formula  symmetry  system  theory  remark  result
HfZrO4  Pc  Ta on Hf's site next to interstitial O, polar orthorhombic phase, Hf and Zr in alternate (001) planes, charge -1  r2SCAN  such values missed their lab check  ΔE_B(O 1s) w.r.t. perfect bulk (initial-state approx., 1 atom, 1.0 Å from defect center) -0.54 eV; ΔE_B(O 1s) w.r.t. perfect bulk (initial-state approx., 1 atom, 1.9 Å from defect center) 0.17 eV; initial-state O 1s core-level binding-energy shift relative to the perfect crystal (single atom 2.0 Å from the defect center, lower value of the 2 inequivalent sites at that distance) -0.12 eV; initial-state O 1s core-level shift (CLS, binding-energy scale) from pristine bulk for one atom in the shell 2.0 Å from the defect center, higher in value of the shell's 2 site classes 0.16 eV; ΔE_B(O 1s) w.r.t. perfect bulk (initial-state approx., 1 atom, 2.2 Å from defect center) 0.00 eV; ΔE_B(O 1s) w.r.t. perfect bulk (initial-state approx., 1 atom, 2.9 Å from defect center) 0.06 eV
α-germanium  -  C–As complex (C_{Ge}–As_{Ge}), M_tot = 1 μ_B at q = 0, M_tot = 0 μ_B at q = -1  HISS  the pair isn't bound at some charges; such barriers missed their lab check, and real ones can be far lower  classical thermal barrier for electron capture from the 1D configuration-coordinate model, starting charge state 0 0.00 eV; Marcus barrier for electron capture in charge state 0 0.00 eV; Marcus-theory energy barrier to hole capture, initial charge -1 0.80 eV
the aqueous cleavage of the Si-Si bond of Si(SiH3)(OH)2-SiH3 (a cluster model of silicon) by HF  -  4 further explicit waters, etchant at 1 mol/L, associative path  DLPNO-CCSD(T)/CBS//B3LYP-D4 plus ωB97M-V/SMD solvation  this method missed its lab check  Gibbs energy of activation at 25 °C taken as the largest increase from the reactants or any preceding minimum 80.8 kJ/mol; log10 k (Eyring, per bond, k in s⁻¹, 25 °C, 1 M etchant) -1.4
a-In-Ga-O (cation ratio In:Ga = 3:1)  -  In atom (bonded to 5 O; 3.43 Å from the defect) at two interstitial H from a split H2 (charge 0; as one H on metal and a hydroxyl; the metals nearest to either H are In at 1.9 Å, In at 2.4 Å, Ga at 2.4 Å, In at 2.5 Å and In at 2.9 Å)  r2SCAN  such values missed their lab check, which had only other elements; a learned potential made the glass; the sign means little, as η is near 1  ¹¹⁵In NQCC (C_Q) 128 MHz; quadrupolar asymmetry parameter η_Q 0.95
gallium(III) arsenide  No. 216  boron on the gallium sublattice at the Ga-core 30° Shockley partial dislocation, Burgers vector 1/6⟨112⟩, line along ⟨110⟩, glide plane (111), core structure: glide set, with its core atoms paired along the line, one defect per 16.0 Å of line  r2SCAN  -  nearest-neighbor distance of B at the dislocation core, charge state 0 2.12 Å; Loewdin partial charge of the boron atom at the dislocation core, for overall defect charge 0 -0.40 e; distance from the dislocation core center to the most stable site, q = 0 4.1 Å; ΔV/V (Voronoi) of its most favorable site in the clean core (q = 0) -4.7 %
initially bare Mo(110), then modified (added S: 10.7 per nm²)  -  recoil ejection of S from the surface, kick along the outward normal to the S atom, which has 3 S-Mo bonds to the surface and is outermost, 0.84 nm² cell at 0 K  r2SCAN  this method missed its lab check on differences between elements' cohesive energies  energy required to fully detach neutral S without re-optimisation of any atomic positions 5.22 eV
Ge-O bond breaking by F⁻(aq) in SiGe modeled as a Ge(SiH3)3-OH cluster  -  plus 3 explicit H2O, etchant conc. 1 M, proceeding associatively  r2SCAN-D4/SMD//B3LYP-D4  this method missed its lab check  relative Gibbs energy of the pre-reactive complex (25 °C, separated reactants as zero) 20.9 kJ/mol; relative Gibbs energy of intermediate 1 (adduct, 25 °C, separated reactants = 0) 35.8 kJ/mol; Gibbs free energy of the second intermediate (adduct) relative to the separated reactants at 25 °C 68.5 kJ/mol; product-complex free energy at 25 °C, referenced to the free reactants 74.7 kJ/mol
α-Al2O3  R-3c  Gd on Al's site, neutral  HSE06 (partly with r2SCAN force constants) + T-matrix  not checked against measurements  lowest phonon scattering resonance frequency (sharp or broad) from phase-shift analysis 2.9 THz
a-Ga-Zn-O (cation ratio Ga:Zn = 5:1)  -  Ga atom (bonded to 5 O; 3.93 Å from the defect) at interstitial H (charge -1; as a hydroxyl; nearest metals Ga at 2.4 Å, Ga at 2.6 Å, Zn at 2.6 Å, Ga at 2.7 Å and Zn at 2.9 Å)  LAK on r2SCAN geometries  such values missed their lab check; a learned potential made the glass; metals trap two of the electrons; includes a lasting rearrangement of the glass  C_Q (e²qQ/h) of ⁷¹Ga -4.4 MHz
Hf(CH3O)(MeCp)2(CH3)(NH) adsorbed on Hf/N-terminated HfN(100)  -  -  rev-vdW-DF2  this method missed its lab check; some starts fell apart, so it may be short-lived  formation energy with Hf(s), CH4(g), H2O(g), NH3(g) and H2(g) as reference species 8.64 eV
metal–insulator–metal stack of o-Hf0.5Zr0.5O2 with W(001) as both electrodes  -  Hf atom (bonded to 4 O at 2.08 to 2.29 Å and 2 W at 3.04 to 3.12 Å; 2.2 Å from the defect's centre; 2.4 Å into the orthorhombic Hf0.5Zr0.5O2 from the electrode's outer plane that the polarization points towards) at an O vacancy (2.0 Å into the orthorhombic Hf0.5Zr0.5O2 from the electrode's outer plane that the polarization points towards) in a stack  r2SCAN ΔSCF  atoms' shifts narrowly missed their lab check; one small model of the interface; without the defect, a final state screened by an electron from the metal, up to 1 eV under the poorly screened one; a final state screened by an electron from the metal, up to 1 eV under the poorly screened one; the frozen core made Hf's shifts 21% too large in test molecules  XPS binding-energy shift of Hf 4f from the same atom's defect-free value -0.50 eV
Si(111), with one Cl on each top Si atom  -  O atom (bonded to 2 Si of the surface; one of 2 alike) of reacted RuO4 (split into ClO2Ru (with Cl from the slab, on Si) and 2 × O (on Si)), coverage 0.87 per nm²  HSE06 ΔSCF on r2SCAN+rVV10 geometries  its lab check passed, but had no case like this; other products may be lower  binding energy E_b of the oxygen 1s level with respect to the vacuum level of the surface without adsorbates (calibrated to one measured line) 536.68 eV
ZnInGaO4  R3m  Si on Zn's site, ordered model, charge +2, no free-carrier scattering, 1e20 defects/cm³  HSE06 (partly with r2SCAN force constants) + T-matrix and Boltzmann transport  the same calculation in r2SCAN missed its lab check on dopants that give free carriers; the defect's scattering is probably a little low; the real, disordered material conducts heat much less well  mode-averaged phonon-defect scattering rate at ν = 0.5 THz 0.12 ns⁻¹; mode-averaged phonon-defect scattering rate at ν = 1 THz 3.4 ns⁻¹
disilicon dinitride oxide  No. 36  Mn replacing Si (Mn_{Si}), M_tot = 4 μ_B at q = -1, M_tot = 5 μ_B at q = -2  r2SCAN  such values missed their lab check  lattice relaxation energy in charge state -1, starting from the relaxed structure of charge state -2 0.97 eV; Huang–Rhys factor for lattice relaxation after the charge-state change -2 → -1, evaluated in charge state -1 21; effective phonon energy at charge -1, -1/-2 configuration coordinate 39 meV; lattice relaxation energy in charge state -2, starting from the relaxed structure of charge state -1 0.96 eV; Huang–Rhys factor for lattice relaxation after the charge-state change -1 → -2, evaluated in charge state -2 21; effective phonon energy at charge -2, -1/-2 configuration coordinate 37 meV
vacancy-compensated Tm-doped Pca2₁ Hf0.5Zr0.5O2, Tm on 6.25% of cation sites and vacancies on 1.56% of O sites  -  no applied stress, one quasirandom Hf15Zr15Tm2O63 supercell, single-domain homogeneous reversal by way of the T phase (P4_2/nmc)  LDA  the same calculation in r2SCAN+rVV10 missed its lab check; real films switch at far lower fields  E_c (intrinsic, max. path slope, forward) 9.7 MV/cm; intrinsic coercive field from max. dE/dP along the path, backward switching 8.6 MV/cm
oxygen interstitial (O_i) in a-In-Ga-Zn-O with In:Ga:Zn = 10:1:1  -  site mean, E_F set to the CBM, μ = ½E(O2)  HSE06 (relaxed in HSE06)  a learned potential made the glass; not checked against measurements, and a related check on crystals missed  E_form, charge state -2 -0.35 eV
cubic boron arsenide  No. 216  C–Be complex (C_{As}–Be_{B}), lowest-energy structure taken separately for each charge  DD-r2SCAN  the pair may not be bound; not checked against measurements  trace of the relaxation volume tensor for q = -2, E_F at the VBM -10.5 Å^3; charge-state -2 relaxation volume, Fermi level pinned to the conduction band edge -8.4 Å^3; rate of change of the formation energy with equibiaxial tensile strain in (001), charge -2, Fermi level at the top of the valence band 146 meV/%; dE_f/dε for uniaxial stress ∥ [110] (ε > 0 in tension, q = -2, E_F = E_VBM, min. over orientations) 61 meV/%; maximum strain derivative of the defect formation energy over orientations, uniaxial tension along [110], charge state -2, Fermi level at the VBM 83 meV/%
diamond(111) with one C–H bond at each surface C atom  -  gain peak (mostly the C-H stretch of CH bonded to three C; the lower in wavenumber of 2 such) in the infrared difference spectrum (after less before, reacting groups only, field normal to the surface, 20 cm-1 line width) of the step C-H* + Hf(NMe2)4 → C-Hf(NMe2)3* + HNMe2, cell area 0.9 nm²  r2SCAN+rVV10  the product may have lower forms  harmonic frequency ω 2848 cm⁻¹
CoAl  Pm-3m  in uniaxial strain normal to (100), lateral lattice held  r2SCAN  run without spin, though a magnetic state lies lower at the highest stress; past the first instability in r2SCAN  length of the most stretched Co–Co bond at 30% tensile strain 3.666 Å; length of the most stretched Co–Co bond at 33% tensile strain 3.750 Å; length of the most stretched Co–Co bond at 36% tensile strain 3.835 Å; length of the most stretched Co–Co bond at 39% tensile strain 3.919 Å; length of the most stretched Co–Co bond at 42% tensile strain 4.004 Å; length of the most stretched Co–Co bond at 45% tensile strain 4.089 Å
Ru in place of one Ti atom 5.1 Å below the Si/Ti-terminated TiSi(210) surface  -  axes b < c < a  RPBE on rescaled rev-vdW-DF2 geometries  the same calculation in rev-vdW-DF2 missed its lab check on pure metals  formation energy of substitutional Ru on the Ti site (referenced to the elemental solids) 1.25 eV
cubic yttrium(III) oxide  -  vacancy–N complex (V_{Y}–N_{O}), charge -3, C1 symmetry, local vibrational mode: the only one found about its light atoms  RPBE at r2SCAN's lattice  its lab check passed, but had no case like this; may lie within the host's longitudinal optical band  harmonic frequency ω 617 cm⁻¹
gas-phase dissociation YCl3(PMe3) → YCl3 + PMe3  -  -  ωB97M-V//ωB97X-D3(BJ)  not checked against measurements  BDE at 0 K 1.44 eV
α-cristobalite SiO2(101) surface with 4.9 single silanol groups per nm²  -  band of the antisymmetric Ge-O stretch of OH bonded to Ge (mixed with the Ge-O stretch of O bonded to Ge and Hf; torsion of OH bonded to Ge; one mode per cell) at the reacting site after the step Ge-O-H* + Hf(NMe2)4 → Ge-O-Hf(NMe2)3* + HNMe2 (earlier: GeCl4 binds at O-H and loses Cl as HCl, then H2O replaces the grafted group's Cl with OH, releasing HCl (three times)), cell area 1.6 nm²  rev-vdW-DF2  the product may have lower forms  mean bond distance of the stretching bonds 1.760 Å
amorphous Si3N4 surface terminated with 4.3 NH2 and 4.3 NH per nm²  -  etch step (*N)SiF3 + HF(g) + HF(g) → *NH + HF(g) + SiF4(g) (HF breaking the last Si-N back bond, with a second HF as the proton's relay; once the site has reacted with 2 HF), initial d(Si-F) = 1.57, 1.58, 1.59 Å and d(Si-N) = 1.68 Å at the reacting Si, 1.68 Å bond broken, cell area 1.16 nm²  rev-vdW-DF2//r2SCAN+rVV10  not checked against measurements; its edge-sharing tetrahedra may be unusually reactive; one patch of a glass that a learned potential made; one site of one small amorphous model; the reference surface relaxed to a lower form; the surface is metastable, as it has a lower form  reaction energy from separated reactants to separated products -0.49 eV